Calculated properties

[PBEsol ΔSCF on r²SCAN+rVV10 geometries] clean Al(111) surface, surface Al atom (bonded to H and 7 Al; 0.2 Å above the adsorbate-free surface's top heavy atom) beside the adsorbed product of the step H2O → OH* + H* (H2O dissociates at a bond to H), coverage 0.91 per nm² (remark: its lab check passed, but had no case like this; the product may have lower forms): Al 2p3/2 binding energy (referenced to the Fermi level, calibrated to one measured line) = 72.62 eV, ΔBE(Al 2p3/2) vs. the substrate peak = -0.02 eV
[PBEsol ΔSCF on r²SCAN+rVV10 geometries] clean Cu(111) surface, Al atom (bonded to C and 2 Cl, and to 3 Cu of the surface) of intact adsorbed AlMeCl2, coverage 1.14 per nm² (remark: its lab check passed, but had no case like this; its calibration, in a metal, may not carry over): Al 2p3/2 binding energy (referenced to the Fermi level, calibrated to one measured line) = 73.25 eV
[HSE06 ΔSCF on r²SCAN+rVV10 geometries] amorphous Al2O3 with a surface OH density of 7.2 nm⁻², surface Al atom (bonded to 4 O, and to N of the adsorbate; 1.7 Å below the adsorbate-free surface's top heavy atom) beside intact adsorbed ZrCp(NMe2)3, coverage 0.45 per nm² (remark: its lab check passed, but had no case like this; one small patch, and a learned potential made the glass; the surface is metastable, as it has a lower form; its calibration, in a metal, may not carry over; at best metastable, as a reacted form is lower; a bond of the surface opens): BE(Al 2p3/2) relative to E_vac of the surface prior to adsorption (single-line experimental calibration) = 79.47 eV
[RPBE ΔSCF on r²SCAN+rVV10 geometries] Ru(0001) fully covered with fcc-site H, Al atom (bonded to 3 H and N, and to 3 Ru of the surface) of intact adsorbed AlH3(NMe3), coverage 0.99 per nm² (remark: its lab check passed, but had no case like this; its calibration, in a metal, may not carry over): Al 2p3/2 binding energy (referenced to the Fermi level, calibrated to one measured line) = 73.16 eV
[r²SCAN ΔSCF on r²SCAN+rVV10 geometries] clean Ir(111) surface, Al atom (bonded to 3 N, and to Ir of the surface) of intact adsorbed Al(NMe2)3, coverage 0.98 per nm² (remark: its lab check passed, but had no case like this; its calibration, in a metal, may not carry over): Al 2p3/2 binding energy (referenced to the Fermi level, calibrated to one measured line) = 72.46 eV
[r²SCAN ΔSCF on r²SCAN+rVV10 geometries] OH/H-terminated AlN(10-10) (one OH on each top-layer Al, one H on each top-layer N), Al atom (bonded to 3 Cl, and to O of the surface) of intact adsorbed AlCl3, coverage 1.08 per nm² (remark: its lab check passed, but had no case like this; the surface is metastable, as it has a lower form; its calibration, in a metal, may not carry over; a bond of the surface opens): BE(Al 2p3/2) relative to E_vac of the surface prior to adsorption (single-line experimental calibration) = 79.01 eV
[HSE06 ΔSCF on r²SCAN+rVV10 geometries] OH/H-terminated Si0.5Ge0.5(100) (OH on Si and H on Ge of each dimer, alternating sides along the row), Al atom (in C5H13AlO; bonded to 2 C and O, and to O of the surface) of reacted AlMe2(OiPr) (turned into C5H14AlO2 (with OH from the slab, on Si)), coverage 0.82 per nm² (remark: its lab check passed, but had no case like this; one random arrangement of the alloy; its calibration, in a metal, may not carry over; other products may be lower): BE(Al 2p3/2) relative to E_vac of the surface prior to adsorption (single-line experimental calibration) = 77.59 eV
[HSE06 ΔSCF on r²SCAN+rVV10 geometries] SiO2(10-10) (α-quartz) hydroxylated with 7.6 vicinal silanols per nm², Al atom (bonded to 3 Cl, and to O of the surface) of intact adsorbed AlCl3, coverage 0.76 per nm² (remark: its lab check passed, but had no case like this; its calibration, in a metal, may not carry over): BE(Al 2p3/2) relative to E_vac of the surface prior to adsorption (single-line experimental calibration) = 80.98 eV
[PBEsol ΔSCF on r²SCAN+rVV10 geometries] hydroxylated β-Ga2O3(010), with 5.8 terminal OH and 5.8 bridging OH per nm², Al atom (in C2H6Al; bonded to 2 C, and to 3 O of the surface) of the adsorbed product of the step O-H* + AlMe3 → O-AlMe2* + CH4, coverage 0.73 per nm² (remark: its lab check passed, but had no case like this; its calibration, in a metal, may not carry over; the product may have lower forms): BE(Al 2p3/2) relative to E_vac of the surface prior to adsorption (single-line experimental calibration) = 77.51 eV